DFT results

With HSE06, we obtain for a nitrogen vacancy paired with an interstitial hydrogen atom in h-BN in P6₃/mmc, hexagonal (at the measured lattice, charge -1, spin 1/2, about Cs symmetry, nucleus: B with 3 N at 1.44 to 1.47 Å, 2.67 Å from the atom with the most spin, mean of 2 alike) (remark: in a test radical the isotropic part was over 25% off the all-electron value) an isotropic ¹¹B hyperfine coupling constant of 1.74 MHz and an axial part b of the boron-11 hyperfine tensor (where A∥ = a + 2b) of 0.84 MHz.
With HSE06, we obtain for a boron-on-carbon substitution paired with an interstitial oxygen atom in 4H-SiC in P6₃mc, hexagonal (4H polytype, charge +2, spin 1/2, on the quasi-cubic site of C, about Cs symmetry, nucleus: B with 1 O at 1.32 Å and 2 Si at 1.96 Å, part of the defect and with the most spin) (remark: in a test radical the isotropic part was over 25% off the all-electron value) an isotropic ¹¹B hyperfine coupling constant of -20.4 MHz and an axial part b of the boron-11 hyperfine tensor (where A∥ = a + 2b) of 27.1 MHz.
With PBEsol on HSE06 geometries, we obtain for B on Ge's site next to interstitial H in zinc-blende SiGe in F-43m (an ordered alloy, charge -1, spin 1/2, about C3v symmetry, nucleus: B with 1 H at 1.32 Å and 3 Si at 2.05 Å, part of the defect, 3.06 Å from the atom with the most spin) (remark: this charge is never the stable one; probably depends on the cell's size) an isotropic ¹¹B hyperfine coupling constant of 48.7 MHz, an axial part b of the boron-11 hyperfine tensor (where A∥ = a + 2b) of 4.99 MHz, a ¹¹B quadrupolar coupling constant CQ of 1.11 MHz and a Voronoi spin population of the atom of 0.072 electrons.
Calculations on a boron-on-silicon substitution paired with a boron-on-silicon substitution in alpha-quartz SiO₂ (charge -1, spin 1/2, about C1 symmetry, nucleus: B with 4 O at 1.42 to 1.61 Å, part of the defect, 1.61 Å from the atom with the most spin) with PBEsol on HSE06 geometries yield an isotropic ¹¹B hyperfine coupling constant of -12.5 MHz, an axial part b of the boron-11 hyperfine tensor (where A∥ = a + 2b) of 2.38 MHz, a ¹¹B quadrupolar coupling constant CQ of 1.03 MHz and a Voronoi spin population of the atom of -0.010 electrons.
With DD-PBE0 on HSE06 geometries, we obtain for boron on a lattice site paired with zinc on a lattice site in diamond cubic Si in Fd3̄m, cubic (charge 0, spin 1/2, about Cs symmetry, nucleus: B with 3 Si at 2.04 Å, part of the defect, 4.29 Å from the atom with the most spin) (remark: the ground state is unsure; probably depends on the cell's size) an isotropic ¹¹B hyperfine coupling constant of 0.10 MHz, an axial part b of the boron-11 hyperfine tensor (where A∥ = a + 2b) of -0.70 MHz, a ¹¹B quadrupolar coupling constant CQ of 3.52 MHz and a Voronoi spin population of the atom of 0.011 electrons.